optB88-vdW predicts that a slab model of the (10-11) surface of Au3SnBi3 (ca. 14 Å thick, in the ordered crystal's own setting) has a DOS within ~0.2 eV of EF of 0.408 states/eV per atom.

DFT-r2SCAN predicts that bromine at the selenium position (Br_Se) (site 3 of 3) in wurtzstannite copper zinc silicon selenide (on 1 of 16 sublattice sites) has a unit-cell parameter a of 7.892 Å, a b of 6.773 Å, a unit-cell parameter c of 6.440 Å, an average bond length at the dopant site (4 nearest neighbors) of 2.632 Å and a change in cell volume per atom of 1.834 %.

DFT-r2SCAN gives tantalum at the lead position (Ta_Pb) in rocksalt lead selenide (space group Fm-3m, cubic) (on 1 of 16 sublattice sites) (remark: doubtful: the moment doesn't fit the electron count, so bands are partly filled on this k-mesh) a net spin magnetic moment per cell of 2.794 μB and a maximum site-projected spin moment of 1.446 μB.

optPBE-vdW gives the (010) face of In2Ga2STe5 (space group Cm, monoclinic) (8.3 Å thick film) an IP of 5.54 eV.